Computed values

Q: What does r2SCAN+rVV10 give for wz-Al0.75Sc0.25N with O impurities on 6.25% of anion lattice sites, compensated by vacancies on 2.08% of cation lattice sites (Al35Sc12N45O3 SQS (one configuration), (0001) film strained biaxially by -2%, homogeneous +P to -P or reverse switching through the layered hexagonal structure)?
A: The Ps along c (ΔP/2) is 123.7 μC cm⁻², the mean anion shift relative to the cation sublattice is 1.183 Å and the average effective charge carried by an anion during switching is -2.87 e.

Task: estimate the TASK result for a regular Ge-Ge bond with added NH near the interface of nitrided GeO2 on Ge(001) (depth in Ge = 1.1 Å, relative to interface 2) (remark: one site in one model; one charge is only metastable; a lower structure may be missing; the defect moves or rebonds away from this site; its rebonding leaves an atom further out short of a bond; the same calculation in HSE06 missed its lab check).
Answer: +2/0 CTL with respect to the VBM of Ge -0.66 eV